Simulation summary

formula	symmetry	case	method	mean specific surface energy [J m⁻²]	average of the principal surface stresses (mean of both faces, tension positive) [N/m]
NiIrCuGa(1 1 1) surface	F4̄3m, cubic	top layer Ga, then Ir and, on the other side, top layer Ni, then Cu	DFT-r2SCAN	2.13	1.1